BaMnCoP2 in I-4m2 was studied in HSE, where its calculated energy gap equals 0.00 eV.
Rb3Ca2PuO6 in C2/m was studied in HSE, where its calculated direct gap E$_g$^dir equals 3.20 eV.
Within r2SCAN shifted to the HSE06 gap, RuBiSb in P21/c is found to have a static index of refraction (electronic only) of 4.96, an electronic dielectric constant of 24.6, a RI at 589 nm of 5.16, a long-wavelength birefringence of 1.271, an optical anisotropy Δn (589 nm) of 0.848 and a lowest photon energy with direct absorption coefficient α$_{dir}$ ≥ 1 μm⁻¹ of 0.80 eV.
La2RhGa in P21/m was studied in r²SCAN, where its volume per atom equals 26.2 Å³ per atom.
Within r²SCAN, Y2CuAu3 in P4mm is found to have an avg. Bader vol. (Y) of 14.3 Å³, an avg. Bader vol. (Cu) of 17.8 Å³ and an avg. Bader vol. (Au) of 24.8 Å³.
Within r2SCAN+rVV10 shifted to the HSE06 gap, NaOsBr$_6$ in C2/c, No. 15 is found to have a real part of the refractive index at 589 nm with the electric field 21° off the a axis of 2.53, a refractive index along the b axis at 589 nm of 2.50 and a n(589 nm) at 11° from c of 2.59.
NiRh$_2$Zn in P4/mmm, No. 123 was studied in r²SCAN, where its mean Bader charge on nickel atoms equals 0.25 e, its mean Bader charge on rhodium atoms equals -0.36 e and its mean Bader charge on zinc atoms equals 0.48 e.
Within r²SCAN, MgAu8Sn2 in Immm is found to have an optical reflectivity R at 450 nm of 67 %, an optical reflectivity R at 550 nm of 72 %, an optical reflectivity R at 633 nm of 76 % and an optical reflectivity R at 650 nm of 77 %.